Simulation summary

P3TaZr2 [I4/mmm, #139] was studied in PET-OMat-S (machine-learned potential), where its E_f equals -1.04 eV atom⁻¹.
AlInO3 [R3c, #161] was studied in PBEsol, where its E_f equals -2.31 eV atom⁻¹.
Rb3FeF6 [Fm-3m] was studied in PBE+U, where its E_f equals -2.92 eV atom⁻¹.
PtRu7 [P4/mmm, #123] was studied in PET-OMat-S (machine-learned potential), where its E_f equals 0.47 eV atom⁻¹.
As3Nb2P5W2 [Cm, #8] was studied in TPSS (remark: doubtful: it includes the strain energy of another functional's geometry), where its E_f equals -0.43 eV atom⁻¹.
Within r2SCAN, BiSbTe3 [R3m, #160] (remark: doubtful: it includes the strain energy of another functional's geometry) is found to have an E_f of -0.18 eV atom⁻¹.
HgMn2Te3 [I-4m2, #119] (spins ferromagnetic) was studied in r2SCAN, where its E_f equals -0.44 eV atom⁻¹.
N4Nb2WZr [Cm, #8] was studied in PBE, where its E_f equals -0.91 eV atom⁻¹.
CdHgSe2 [R3m, #160] was studied in rSCAN (remark: doubtful: it includes the strain energy of another functional's geometry), where its E_f equals -0.49 eV atom⁻¹.
N2NbZr [P-6m2, #187] was studied in PBE (remark: doubtful), where its E_f equals -1.41 eV atom⁻¹.
Within rev-vdW-DF2, a 2D form of GeSe2Sn is found to have an E_f of -0.28 eV atom⁻¹.
Within RPBE, GeH2MoO6 [R-3, #148] (remark: doubtful: it includes the strain energy of another functional's geometry) is found to have an E_f of -1.03 eV atom⁻¹.